DFT results

[the learned potential PET-OMat (on structures that it relaxed and DFT didn't)] cubic Laves phase Ru2La, ion: H, by: interstitial: migration barrier for interstitial H, by a learned potential = 0.45 eV, migration barrier for interstitial H in all three directions, by a learned potential = 0.45 eV
[the learned potential PET-MAD (on structures that it relaxed and DFT didn't)] cubic Mg4ThLa (space group F-43m), ion: H, by: interstitial: migration barrier for interstitial H, by a learned potential = 0.33 eV, migration barrier for interstitial H in all three directions, by a learned potential = 0.33 eV
[the learned potential PET-OMat (on structures that it relaxed and DFT didn't)] tetragonal Th2CeO6 (space group I4/mmm), ion: H, by: interstitial: migration barrier for interstitial H, by a learned potential = 0.29 eV
[the learned potential PET-OMat (on structures that it relaxed and DFT didn't)] cubic Mg2ThSm (space group Fm-3m), ion: H, by: interstitial: migration barrier for interstitial H, by a learned potential = 0.19 eV, migration barrier for interstitial H in all three directions, by a learned potential = 0.19 eV